Simulation summary

r2SCAN+rVV10 gives Tl3SrCl5 (Cm, no. 8) an energy above the convex hull of competing phases of 54 meV atom⁻¹.
DFT-r2SCAN predicts that Rh2BH (P63/mmc, no. 194) has an energy above the convex hull of competing phases of 39 meV atom⁻¹ and a total DOS at the Fermi energy of 0.60 per eV per atom.
DFT-r2SCAN gives ordered Na0.5Li0.5YO2 (C2, no. 5) an energy above the convex hull of competing phases of 24 meV atom⁻¹.
DFT-HSE06 gives MgGaGeN3 (P21) an energy above the convex hull of competing phases of 10 meV atom⁻¹.
DFT-r2SCAN predicts that LaRhGeSi (Cmcm, no. 63) has an energy above the convex hull of competing phases of -8 meV atom⁻¹ and a total DOS at the Fermi energy of 0.44 per eV per atom.
DFT-r2SCAN predicts that La2InAl2Sn (Imm2, no. 44) has an energy above the convex hull of competing phases of 4 meV atom⁻¹ and a total DOS at the Fermi energy of 0.34 per eV per atom.
r2SCAN+rVV10 predicts that CaBrCl (Pmn21, no. 31) has an energy above the convex hull of competing phases of 35 meV atom⁻¹.
r2SCAN+rVV10 predicts that RbNa2Bi (Pmmn, no. 59) has an energy above the convex hull of competing phases of 15 meV atom⁻¹.
DFT-r2SCAN predicts that ZnIn2SnN4 (I-42m) has an energy above the convex hull of competing phases of 20 meV atom⁻¹.
r2SCAN+rVV10 predicts that KSbP2S6 (P21) has an energy above the convex hull of competing phases of 6 meV atom⁻¹.
DFT-r2SCAN predicts that LiHg2 (P6/mmm, no. 191) has an energy above the convex hull of competing phases of 35 meV atom⁻¹ and a total DOS at the Fermi energy of 0.30 per eV per atom.
vdW-DF3-opt2 gives RuAsP (Pmn21) an energy above the convex hull of competing phases of 7 meV atom⁻¹.